DFT results

formula & case & method & remark & result \\
\hline
the reaction MoO2Br2* → MoO2Br* + Br* on Mo(321) precovered with 16.2 B per nm² & 1.11 nm² cell & harmonic transition-state theory on rev-vdW-DF2 & this method missed its lab check on clean surfaces' barriers; it may split as it lands; the search may have missed a lower arrangement of the layer; may be too fast, as any rise to the separated fragments isn't counted & lg(k$_{fwd}$/s⁻¹) at 200 °C 9.5; lg(k$_{fwd}$/s⁻¹) at 300 °C 10.0; lg(k$_{fwd}$/s⁻¹) at 400 °C 10.4 \\
the reaction RhCl(CO)2* + Si* → Rh(CO)2* + SiCl* on Rh(211) precovered with 3.7 Si per nm² & 1.07 nm² cell & harmonic transition-state theory on optB88-vdW//rev-vdW-DF2 & the same calculation in rev-vdW-DF2 missed its lab check on clean surfaces' barriers; a bond is so stretched that an adsorbate may be little more than its pieces; a ligand is bound by another atom than usual; an adsorbed state may be short-lived; it may split as it lands; may be too fast, as any rise to the separated fragments isn't counted & log10 k$_{fwd}$ (s⁻¹ per site, unit coverages) at 200 °C 7.1; log10 k$_{fwd}$ (s⁻¹ per site, unit coverages) at 300 °C 8.1; log10 k$_{fwd}$ (s⁻¹ per site, unit coverages) at 400 °C 8.8 \\
reaction of adsorbed cyclo[CCH(O)CHCHCH] with adsorbed O to adsorbed cyclo[C(O)CCHCHCH] and OH on Cu(111) & - & harmonic transition-state theory on RPBE//rev-vdW-DF2 & - & log10 k$_{fwd}$ (s⁻¹ per site, unit coverages) at 200 °C 8.4; log10 k$_{fwd}$ (s⁻¹ per site, unit coverages) at 300 °C 9.3; log10 k$_{fwd}$ (s⁻¹ per site, unit coverages) at 400 °C 9.9; base-10 logarithm of the per-site reverse rate constant in s⁻¹ at 300 °C and unit coverages 4.4 \\
the reaction SiCH3* + H* → CH4* + Si* on Si-terminated HfSi(210) (axes b < c < a) & - & harmonic transition-state theory on optB88-vdW//rev-vdW-DF2 & the same calculation in rev-vdW-DF2 missed its lab check on barriers; a lower path, on which other bonds change too, may exist & log10 k$_{fwd}$ (s⁻¹ per site, unit coverages) at 200 °C -7.7; log10 k$_{fwd}$ (s⁻¹ per site, unit coverages) at 300 °C -4.1; log10 k$_{fwd}$ (s⁻¹ per site, unit coverages) at 400 °C -1.5; base-10 logarithm of the per-site reverse rate constant in s⁻¹ at 300 °C and unit coverages -7.2 \\